ordered ZnSe<sub>0.25</sub>Te<sub>0.75</sub> (P-4m2, #115) / r²SCAN / conduction-band effective mass: 0.12 m₀
TiMg<sub>2</sub>GeO<sub>6</sub> (R3, #146), (0001) biaxial strain, ε = +1% / GGA-PBEsol / conduction-band effective mass: 1.32 m₀
KO3Br (R3m), -3% biaxial strain in the (0001) plane, other dimensions held / GLLB-SC / conduction-band effective mass: 0.88 m₀
GeSiN2O (Cc), -2% uniaxial strain along [010] / GGA-PBEsol / conduction-band effective mass: 0.43 m₀